Calculated properties

At the MACE-MPA-0 (machine-learned potential) level, Ta_Ag in Ag1 In1 Se2 (space group R-3m, No. 166) (1 in 13) shows a substitution energy E_sub of -0.8 eV.